| crystal | space group | case | method | remark | result |
|---|---|---|---|---|---|
| half-Heusler TiIrAs | - | - | r2SCAN+SOC | doubtful | conduction-band effective mass 0.24 m0 |
| cubic diindium trioxide | - | Be-on-In substitution (site 2 of 2), 1 of 16 replaced | DFT-PBEsol | - | net spin magnetization integrated over the cell 1 μB; largest single-site spin moment (m_max) 0.219 μB |
| (100) Ti₃GaN surface | P4/mbm | 14.1 Å thick layer | DFT-HSE06 | - | N(E) within ~0.2 eV of EF 0.462 states/eV per atom |
| ScBi₃O₆ | P2₁/c | neutral Sc monovacancy, 40-site supercell, all Δμ = 0 relative to the elemental phases | DFT-HSE06 | doubtful: it includes the strain energy of another functional's geometry | defect formation energy 10.5 eV |